According to rev-vdW-DF2 on r2SCAN+rVV10 geometries, one Cl2 molecule in porous low-k organosilicate glass (SiCOH) with two methyl groups per three Si atoms (simulated as Si₂₇C₁₈O₄₅H₅₄) (guest in the most stable position of one cell, its centre 2.5 Å from the nearest atom of the empty glass, nearest guest–host pair Cl–H at 2.86 Å) (remark: not checked against measurements; the glass is a bond-switching model; for the intact gas, which may also react with the glass) has a binding energy of the dissolved species in the host (free gas as zero, negative if bound) of -0.47 eV.

At the PBEsol on r2SCAN geometries level, Ti on Sc's site in Al3Sc [Pm-3m] (rich limits set by the pure elements or spontaneous vacancies, ignoring other compounds) (remark: not checked against measurements) shows a heat of solution of bulk titanium at the Al-rich limit of -1.49 eV and a heat of solution of bulk titanium at the Sc-rich limit of 0.40 eV.

At the r2SCAN+rVV10 level, one Ar atom in hydrogenated amorphous Si network (H₁₂Si₁₀₈) in which 10% of the atoms are H (guest in the most stable position of one cell, its centre 2.19 Å from the nearest atom of the empty glass, nearest guest–host pair Ar–H at 2.48 Å) (remark: not checked against measurements; a learned potential made the glass) shows a binding energy of the dissolved species in the host (free gas as zero, negative if bound) of 0.16 eV and a zero-point energy correction to the solution energy of 0.02 eV.

According to rev-vdW-DF2 on r2SCAN+rVV10 geometries, one Cl2 molecule in a-Si₄O₅N₂ (guest in the most stable position of one cell, its centre 3.03 Å from the nearest atom of the empty glass, nearest guest–host pair Cl–O at 2.96 Å) (remark: not checked against measurements; a learned potential made the glass; for the intact gas, which may also react with the glass) has a binding energy of the dissolved species in the host (free gas as zero, negative if bound) of -0.44 eV.

At the r²SCAN level, a single interstitial Zn atom in a-TaC (initial guess: largest voids, structure relaxed, mean across sites) (remark: not checked against measurements; a learned potential made the glass; the glass settled further at some sites) shows an E_sol (ref. bulk Zn) of 0.29 eV.

According to PBE0-D3(BJ) on r2SCAN+rVV10 geometries, one HF molecule in densified SiO₂ glass (guest in the most stable position of one cell, its centre 2.58 Å from the nearest atom of the empty glass, nearest guest–host pair H–O at 1.66 Å) (remark: not checked against measurements; the glass is a bond-switching model) has a binding energy of the dissolved species in the host (free gas as zero, negative if bound) of -0.40 eV.

At the RPBE on rescaled r2SCAN geometries level, interstitial F in RuSi [Pm-3m] (most stable site, F next to 1 Si, host Si displaced off the lattice sites, F taken from HF with release of H2) (remark: not checked against measurements) shows an energy of solution ΔE_sol (ZPE not included) of 5.36 eV and an energy of solution corrected for zero-point vibrations using r2SCAN frequencies of 5.33 eV.

According to r2SCAN+rVV10 on r2SCAN geometries, a single interstitial K atom in a-Na₂Si₂O₅ (charge q = +1, EF − E_VBM = Eg/2, mean of the per-cell minimum-energy sites) (remark: not checked against measurements; a learned potential made the glass) has an E_sol (ref. bulk K) of -1.98 eV and a solution energy (atomic K reference) of -2.90 eV.